First-principles data

Ca₆Pd₂Ge (P6̄2m) / PBEsol / volume per atom 26.7 Å³/atom